DFT results

LaFeCo2 (space group No. 12) | SevenNet-0 (machine-learned potential) | volume: 17.7 A^3/atom
Rh2CuAl3 (space group No. 65) | r2SCAN | volume: 13.2 A^3/atom
ordered Si0.5Ge0.5 (space group No. 58) | PET-OMAD-S (machine-learned potential) | bulk modulus B_0: 76 GPa
Sn2SeS3 (space group C2) | r2SCAN | average distance from Se to its 2 nearest neighbors: 2.534 Å | average distance from S to its 2 nearest neighbors: 2.415 Å
LiMoOsAl (space group No. 216) | r2SCAN | lowest optical-branch frequency at the BZ center (negative for an imaginary mode): 184.8 1/cm
SrCa2As2 (space group No. 164), (0001) plane strained biaxially by +2.4%, remaining dimensions unchanged | PBEsol | E_strain: 10.42 meV atom⁻¹ | mean in-plane stress σ_∥ (positive = tensile): 2.268 GPa
In3Al3P5Sb (space group No. 156) | LDA | theoretical E_gap: 0.00 eV
SbAs3O2S4 (space group No. 8) | rVV10 | maximum phonon frequency at Γ (simulation cell): 670.6 1/cm
TiCuAl2 (space group No. 123) | HSEsol | electronic DOS in a window of about ±0.2 eV centered on the Fermi energy: 0.312 states/eV per atom | ⟨v_F⟩: 6.716 10⁵ m/s
RbGaBr2Cl (space group No. 2) | r2SCAN | CBM effective mass: 0.84 m_e
ordered LaGaTe0.5Se1.5 (space group No. 6) | PBEsol | bulk modulus B_0: 63 GPa
RbRuO3 (space group No. 166) | PBEsol | volume: 15.0 A^3/atom
Hf2N2S (space group No. 71), uniaxially strained by -1.2% along [010] | HSE06 | theoretical E_gap: 3.19 eV
Ti3MoSi2 (space group No. 42), uniaxially strained by +2% along [010] | r2SCAN+SOC | volume: 15.2 A^3/atom
Cu3AuSn2 (space group No. 164) | HISS | theoretical E_gap: 0.00 eV
V2W2CN3 (space group No. 25) | HSE06 | theoretical E_gap: 0.00 eV
Ni2Bi (space group Fd-3m) | PBEsol+DMFT | maximum PM-phase persistent d-shell moment: 0.227 μB | largest instantaneous d-shell magnetic moment: 1.003 μB | m*/m_band: 2.013
Y3Lu5O4 (space group No. 5) | HSE06 | formation energy from the elements: -1.89 eV per atom
Pb4Cd2S3Se3 (space group C2/m) | r2SCAN | theoretical direct gap E_g,dir: 0.924 eV
CaIrPd (space group Imma) | v2-sregTM | electronic DOS in a window of about ±0.2 eV centered on the Fermi energy: 0.558 states/eV per atom
Cu2In (space group No. 63), biaxially strained by +1% in the (001) plane | WC | electronic DOS in a window of about ±0.2 eV centered on the Fermi energy: 0.282 states/eV per atom
SrCd2O3 (space group No. 71) | r2SCAN | theoretical E_gap: 0.50 eV
KAgN2S6 (space group No. 160) | SOGGA (remark: doubtful: the cell and its end members may not have kept one structure) | ΔH_mix relative to KNS3 (R3m) and AgNS3 (R3m): 22.41 meV atom⁻¹
HfZr4Zn3 (space group P4/mmm) | LDA | electronic DOS in a window of about ±0.2 eV centered on the Fermi energy: 0.752 states/eV per atom